DFT results

Formula	Space group	Case	Functional	Remark	Result
amorphous In-Zn oxide (In:Zn = 1:3)	-	In atom (bonded to 5 O; to 6 O without the defect; 2.66 Å from the defect) at an O vacancy (charge 0; the missing O was bonded to 3 In and 1 Zn; nearest metals In at 2.0 Å, In at 2.0 Å, In at 2.7 Å, Zn at 2.7 Å and Zn at 2.9 Å)	r²SCAN	not checked against measurements; a learned potential made the glass; it may ionize in a larger cell; with the core hole its sign may differ	initial-state In 1s binding-energy shift (relative to its element's mean in the defect-free film) 0.16 eV; initial-state In 1s binding-energy shift (relative to the same atom without the defect) 0.10 eV
NaCl-type AlN with Er substituting 16.7% of the cations	-	zero pressure, one Al₄₀Er₈N₄₈ SQS	r2SCAN+rVV10	this method missed its lab check	energy relative to the wurtzite phase 358.1 meV per formula unit
single N₂ molecule on suspended graphene with a one-ring hexavacancy whose 6 edge carbons are substituted by oxygen	-	-	transition-state theory on RPBE-D3(0) on r2SCAN+rVV10 geometries	not checked against measurements; rough, by a factor of ten or more; no tunnelling	log10 of the rate of crossing the barrier through the sheet in s⁻¹ (per opening, from the gas at 1 bar, 25 °C) 0.6; log10 of the rate of crossing the barrier through the sheet in s⁻¹ (per opening, from the gas at 1 bar, 400 °C) 3.4
(100)-oriented TiO₂/SnO₂ superlattice in the rutile structure	-	3 and 1 cation planes in turn, stress-free, space group P2, the ideal rutile cell's axes, single domain at 0 K and fixed strain	GGA-PBEsol	the same calculation in r2SCAN+rVV10 missed its lab check; functionals disagree on whether it's polar; the cell is polar, so this may be a frozen ferroelectric's response; undoped rutile TiO2 comes out much too soft	lowest principal static permittivity 39.2; middle principal static permittivity 60.9; highest principal static permittivity 128
vacancy-compensated Gd-doped Pca2₁ ZrO₂, Gd on 12.5% of cation sites and vacancies on 3.12% of O sites	-	(111) film, in-plane biaxial strain +2%, a single quasi-random Zr₂₈Gd₄O₆₂ configuration	r2SCAN+rVV10	not checked against measurements; the polar phase is strongly distorted; a more distorted form of the stress-free polar phase is lower; linear only in small fields	mean static permittivity (at fixed strain) 35.7; static permittivity normal to the film (at fixed strain) 33.7; static permittivity along the long axis a (at fixed strain) 22.4; static permittivity along b (at fixed strain) 30.8; static permittivity along the polar axis c (at fixed strain) 54.0
InGaZnO4	P2/m	Hf on In's site next to a vacancy of In, Ga and Zn ordered in rows, charge -1, spin 1/2, on the In site with 6 O at a mean 2.19 Å and the In site with 6 O at a mean 2.19 Å, about C1 symmetry, nucleus: In with 6 O at 2.10 to 2.26 Å, 2.23 Å from the atom with the most spin	r2SCAN on HSE06 geometries	-	quadrupole coupling eQVzz/h of ¹¹⁵In 147 MHz; net spin on the atom (in its Voronoi cell) -0.006 electrons
isolated system of one neutral nickel atom and one neutral rhodium atom	-	interaction energy as a fraction of the bare internuclear repulsion, lowest state identified	scalar-relativistic r2SCAN	not checked against measurements	screening function (0.7 Å apart) 0.0215; screening function (0.8 Å apart) 0.0141; screening function (0.9 Å apart) 0.00945; screening function (1 Å apart) 0.00639; screening function (1.1 Å apart) 0.00427; screening function (1.2 Å apart) 0.00280
hydroxylated (0001) surface of α-Al₂O₃ with a bridging OH density of 15.3 nm⁻²	-	F atom (in F3Sn; bonded to Sn; accepting an H bond from O; one of 3 alike) of reacted SnF4 (split into F3HOSn (with OH from the slab, on O) and F (on Al)), areal coverage of 0.73 per square nanometer	r2SCAN on r2SCAN+rVV10 geometries	other products may be lower	Bader charge of F (ground state) -0.72 e; Bader charge of F (with the core hole, counting its charge) 0.03 e; adsorbate's gain of Bader electrons with the core hole (which overstates the charge transfer) 0.24; range of the initial-state F 1s shifts over the like atoms (highest less lowest) 0.14 eV
baddeleyite-type hafnium(IV) oxide	-	Liᵢ center, charge 0, spin 1/2, about C1 symmetry, nucleus: O with 4 Hf at 2.12 to 2.28 Å, 2.13 Å from the atom with the most spin	r2SCAN on HSE06 geometries	this charge is never the stable one	quadrupole coupling eQVzz/h of ¹⁷O -0.57 MHz; net spin on the atom (in its Voronoi cell) 0.085 electrons
amorphous In-Ga-Zn oxide (In:Ga:Zn = 3:2:1)	-	O atom (bonded to 1 In, 1 Ga and 1 Zn; 3.62 Å from the defect) at an O vacancy holding two H (charge 0; as two H on metals; the missing O was bonded to 2 In and 1 Zn; nearest metals In at 2.0 Å, Zn at 2.3 Å, In at 2.4 Å, Ga at 2.8 Å and Ga at 3.4 Å)	LAK on r2SCAN geometries	such values missed their lab check; a learned potential made the glass	quadrupole coupling C_Q of ¹⁷O 3.17 MHz
the gas-phase dissociative ionization e⁻ + GaMe2F → GaMe2 + F⁺ + 2 e⁻	-	-	CCSD(T)//ωB97X-D3(BJ)	not checked against measurements	thermochemical threshold energy at 0 K 23.23 eV
additional Cl atom in a-Ru₅₀Ta₅₀	-	in one cell, at the highest saddle of the easiest endless path, with nearby atoms Ru 2.32, Ta 2.39, Ru 2.49, Ru 2.50, Ta 2.60, Ta 2.61 Å away	r²SCAN	a learned potential made the glass	Bader charge of Cl -0.81 e; rough partial volume of Cl 20.7 Å³; largest displacement of a host atom (one of Ru) 1.07 Å